First-principles data

compound, symmetry, case, method, remark, result
Cu, Fm-3m, "(7 -1 1) surface, unreconstructed, vicinal to (100)", r2SCAN+rVV10 on rescaled PBEsol geometries, not checked against measurements, WF 4.54 eV
"amorphous mixed oxide of indium, gallium and zinc in the atomic proportions 1:1:4", -, "Zn atom (bonded to 4 O; 3.50 Å from the defect) at an O vacancy (charge 0; the missing O was bonded to 1 In, 1 Ga and 1 Zn; nearest metals Ga at 1.4 Å, Zn at 1.5 Å, In at 2.8 Å, Ga at 3.3 Å and Zn at 3.5 Å)", r2SCAN meta-GGA, not checked against measurements; a learned potential made the glass; with the core hole its sign may differ, initial-state Zn 1s binding energy relative to the average for zinc in the defect-free film 0.26 eV; initial-state Zn 1s core-level binding energy shift relative to the same atom in the defect-free structure -0.02 eV